First-principles data

Within HSE06, cobalt(II) fluorosulfate (CoS2O6F2) (P-3) is found to have a net moment of 0.27 μB per atom.
Within optB88-vdW, the (11-20) facet of magnesium indium vanadium chloride (MgInVCl6) (P312) (film thickness 9.5 Å) is found to have a net moment of 0.22 μB per atom.
The (100) facet of intermetallic FePtNi2 (I4/mmm) (film thickness 7.3 Å) was studied in BEEF-vdW, where its net moment equals 1.19 μB per atom.
Within HSE06, the (100) facet of intermetallic Fe3Pt4Ni2 (C2/m) (film thickness 15.7 Å) is found to have a net moment of 1.49 μB per atom.
The (110) surface of Sc3CoIn2 (P4/mmm) (4.5 Å film) was studied in r²SCAN+rVV10, where its net moment equals 0.01 μB per atom.
Within HSE12s, the (10-10) facet of intermetallic FeCo5 (P-3m1) (film thickness 13.6 Å) (remark: doubtful: the cells may differ in a second way, such as a distortion that only some of them made, so their differences needn't come from the stated change) is found to have a net moment of 2.20 μB per atom.
Within r²SCAN, intermetallic Hf3ZrCr2Mn6 (R3m) (remark: doubtful) is found to have a net moment of 0.52 μB per atom.
Within PBEsol, intermetallic Fe3Co2Ni5 (P2/m) is found to have a net moment of 1.45 μB per atom.
Within HSE06, intermetallic MnWIr6 (P-6m2) (remark: not the ground state) is found to have a net moment of 0.40 μB per atom.
Within r²SCAN, the (010) facet of manganese tetraboride (MnB4) (Pnnm) (film thickness 13.3 Å) is found to have a net moment of 0.20 μB per atom.
A two-dimensional (2D) nanosheet of zirconium vanadium selenide (Zr3VSe8) (R-3m) (1L nanosheet) was studied in vdW-DF, where its net moment equals 0.10 μB per atom.
Within LDA, the (11-20) facet of molybdenum zinc indium fluoride (MoZnInF6) (P312) (film thickness 5.5 Å) is found to have a net moment of 0.33 μB per atom.
The (001) facet of intermetallic Fe2IrRh6 (C2/m) (film thickness 19.3 Å) was studied in r²SCAN+rVV10, where its net moment equals 0.89 μB per atom.
The (100) facet of intermetallic Pt4Ni3Sn (I4/mmm) (film thickness 5.8 Å) was studied in PBEsol (remark: doubtful), where its net moment equals 0.24 μB per atom.
The (10-10) facet of intermetallic CoPtCu4 (P-3m1) (film thickness 4.5 Å) was studied in LDA, where its net moment equals 0.28 μB per atom.
intermetallic FePd2Pt2 (Cm) was studied in LDA+SOC, where its net moment equals 0.79 μB per atom.